Computed values

r²SCAN-D4//ωB97X-D3(BJ) gives the gas-phase dissociative electron attachment e⁻ + α-terpinene → C7H9⁻ (SMILES CC1=CC=[C]CC1) + iPr (parent molecule: 1-isopropyl-4-methyl-1,3-cyclohexadiene) (remark: not checked against measurements) a thermochemical threshold E<sub>th</sub>(0 K) of 3.07 eV.
ωB97M-V//ωB97X-D3(BJ) predicts that the gas-phase dissociative electron attachment e⁻ + SiH2(OMe2) → SiH2⁻ + Me2O (remark: not checked against measurements) has a thermochemical threshold E<sub>th</sub>(0 K) of -0.15 eV.
B2GP-PLYP-D3(BJ)//ωB97X-D3(BJ) gives the dissociative (e,2e) reaction of gas-phase SbCl<sub>3</sub>(NH<sub>3</sub>) leading to neutral SbCl<sub>2</sub>(NH<sub>3</sub>) and the Cl⁺ ion (remark: not checked against measurements) a thermochemical threshold E<sub>th</sub>(0 K) of 16.30 eV.
PBE0-D3(BJ)//ωB97X-D3(BJ) predicts that the gas-phase reaction e + Zn(SH) → SH⁺ + Zn + 2e (remark: not checked against measurements) has a thermochemical threshold E<sub>th</sub>(0 K) of 11.68 eV.
ωB97M-V//ωB97X-D3(BJ) predicts that the gas-phase ion-pair formation e⁻ + CuCp(PF3) → Cu(PF3)⁺ + Cp⁻ + e⁻ (remark: not checked against measurements) has a thermochemical threshold E<sub>th</sub>(0 K) of 8.42 eV.
PBE0-D3(BJ)//ωB97X-D3(BJ) gives the gas-phase dissociative electron attachment e⁻ + SiH3(OCH2CF3) → SiH2(OCH2CF3)⁻ + H (remark: not checked against measurements) a thermochemical threshold E<sub>th</sub>(0 K) of 2.04 eV.
r²SCAN-D4//ωB97X-D3(BJ) predicts that the gas-phase dissociative ionization e⁻ + CuCp(OH2) → Cu(OH2) + Cp⁺ + 2 e⁻ (remark: not checked against measurements) has a thermochemical threshold E<sub>th</sub>(0 K) of 11.12 eV.
PBE0-D3(BJ)//ωB97X-D3(BJ) gives the gas-phase dissociative ionization e⁻ + SnPhCl3 → SnCl3⁺ + Ph + 2 e⁻ (remark: not checked against measurements) a thermochemical threshold E<sub>th</sub>(0 K) of 11.85 eV.